- Cu₂Co₈TaTi (R3m), ε = -3% along [0001], all other strain components zero: vdW-DF-C09 DOS within ~0.4 eV of EF 1.253 states/eV per atom, spin polarization around the Fermi energy -43.17 %, highest spin magnetic moment among all atomic sites 0.910 Bohr magnetons